Calculated properties

crystal & functional & remark & result \\
\hline
cubic MgAl$_{2}$O$_{4}$(110)/perovskite LaLuO$_{3}$(100) junction & r2SCAN+rVV10 & - & interface separation energy 2.80 J/m²; shortest nearest-neighbor distance across the interface 1.79 Å; potential step due to the interface dipole 0.85 eV \\
hexagonal GaN(0001)A/monoclinic Ag$_{2}$SiS$_{3}$(10$\bar{1}$) junction & r2SCAN+rVV10 & - & interface separation energy 0.85 J/m²; shortest nearest-neighbor distance across the interface 1.61 Å; potential step due to the interface dipole 0.09 eV \\
P6/mmm LaGa2(0001) on R-3 CrBr3(0001) & r2SCAN+rVV10 & this method failed a lab check: work of separation & interface separation energy 1.92 J/m² \\
cubic Fe$_{3}$O$_{4}$(100)/tetragonal MnAl(001) junction & r2SCAN+rVV10 & - & interface separation energy 1.73 J/m²; shortest nearest-neighbor distance across the interface 2.07 Å; contact potential difference Φ(Fe$_{3}$O$_{4}$) − Φ(MnAl) 0.07 eV \\
tetragonal Hf$_{3}$Si$_{2}$(110)/orthorhombic PbO(100) junction & r2SCAN+rVV10 & this method failed a lab check: work of separation & interface separation energy 1.58 J/m² \\
B-ended ZrB$_{2}$(0001) covered by AgMg(110) & r2SCAN+rVV10 & - & work of interfacial separation per unit area 3.25 J/m²; work of adhesion (capped at twice the metal surface energy) 2.18 J/m²; contact angle (CA) 0 degrees; vertical distance across the interface 2.04 Å \\
marcasite-type NiSb$_{2}$(010)/tetragonal Nb$_{5}$Te$_{4}$(100) junction & r2SCAN+rVV10 & - & interface separation energy 0.96 J/m²; shortest nearest-neighbor distance across the interface 2.50 Å; contact potential difference Φ(NiSb$_{2}$) − Φ(Nb$_{5}$Te$_{4}$) 0.82 eV \\
P63/mmc Zr(0001) on F-43m CuCl(110) & r2SCAN+rVV10 & this method failed a lab check: work of separation & interface separation energy 2.52 J/m² \\
Pt(111) on W-ended WC(0001) (tungsten carbide structure) & r2SCAN+rVV10 & this method failed its lab check & work of interfacial separation per unit area 5.93 J/m²; work of adhesion (capped at twice the metal surface energy) 4.20 J/m²; contact angle (CA) 0 degrees \\
hexagonal Tm(10$\bar{1}$1)/anti-Ruddlesden–Popper Ca$_{4}$Bi$_{2}$O(001) junction & r2SCAN+rVV10 & this method failed a lab check: work of separation & interface separation energy 1.16 J/m² \\
post-perovskite CaPtO$_{3}$(110)/cubic CdSe(110) junction & r2SCAN+rVV10 & - & interface separation energy 1.02 J/m²; shortest nearest-neighbor distance across the interface 2.12 Å; potential step due to the interface dipole 0.28 eV \\
CsCl-type NdZn(110)/cuprite Cu$_{2}$O(110) junction & r2SCAN+rVV10 & this method failed a lab check: work of separation & interface separation energy 3.86 J/m² \\